Crystal & Case & Method & Remark & Δz of OH at 62.64 fs [Å] & Δz of OH at 79.29 fs [Å] \\
\hline
HBr-modified a-HfO$_{2}$ (0.8 HBr per nm² added to the bare surface) & recoil ejection of OH from the surface, kick along the outward normal to the group OH as a whole, which has 2 O-Hf bonds to the surface and whose O lies 1.17 Å below the highest atom, 1.19 nm² cell at 0 K, one trajectory after a recoil of 8.44 eV & r2SCAN molecular dynamics & a learned potential made the glass & 3.52 & 4.02 \\